DFT results

| Compound | Case | Method | Remark | Result |
|---|---|---|---|---|
| a-InGaZnO4 (low density, 5.53 g/cc) | Ga atom (bonded to 4 O; to 5 O without the defect; 2.54 Å from the defect) at an O vacancy (charge 0; the missing O was bonded to 1 In, 2 Ga and 1 Zn; nearest metals Ga at 1.7 Å, Zn at 1.8 Å, In at 2.4 Å, Ga at 2.5 Å and Ga at 3.4 Å) | HSE06 on r²SCAN geometries | such values missed their lab check; a learned potential made the glass | quadrupole coupling C_Q of ⁷¹Ga 4.3 MHz |
| amorphous In-Ga-Zn oxide (In:Ga:Zn = 1:3:6) | Ga atom (bonded to 5 O; 3.13 Å from the defect) at interstitial H (charge +1; as a hydroxyl; nearest metals Zn at 2.5 Å, Zn at 2.5 Å, Zn at 2.5 Å, In at 2.6 Å and Zn at 3.1 Å) | LAK on r²SCAN geometries | such values missed their lab check; a learned potential made the glass | quadrupole coupling C_Q of ⁷¹Ga -20.0 MHz |
| amorphous In-Ga-Zn oxide (In:Ga:Zn = 1:1:2) | Ga atom (bonded to 4 O at 1.86 to 1.94 Å), defect-free, quenched sample 3 | r2SCAN | such values missed their lab check; a learned potential made the glass | quadrupole coupling C_Q of ⁷¹Ga -15.5 MHz; field-gradient asymmetry η 0.33 |
| amorphous multicomponent oxide with In, Ga and Zn cations in a mole ratio of 1:1:4 | Ga atom (neighbours O at 1.84, 1.88 and 1.93 Å; H at 1.59 Å; nearest metal Zn at 3.02 Å; 1.59 Å from the defect) at interstitial H (charge -1; as H on metal; nearest metals Ga at 1.6 Å, In at 2.2 Å, Zn at 2.5 Å, In at 3.4 Å and Ga at 3.5 Å) | r2SCAN | such values missed their lab check; a learned potential made the glass; usually not the lowest form at this charge; includes a lasting rearrangement of the glass | quadrupole coupling C_Q of ⁷¹Ga 29.0 MHz; field-gradient asymmetry η 0.66 |